First-principles data

orthorhombic O5 Ti1 W1 [Pmn2$_1$, no. 31], applied [010]–[001] shear of +6.75% by DFT-r2SCAN => energy relative to the unstrained structure 11.21 meV per atom, shear component of the stress tensor 4.005 GPa
rhombohedral C1 Ge4 Pb4 Sn1 [R3m, no. 160] by PET-OMAD-S (machine-learned potential) => bulk modulus K 47 GPa
trigonal As2 Au1 Ba1 In1 [P3m1, no. 156] by DFT-PBEsol => bulk modulus K 53 GPa
monoclinic Al4 N3 P1 [Cm, no. 8] by optB88-vdW => lowest ω$_{opt}$(Γ) (< 0 if imaginary) 149.3 cm⁻¹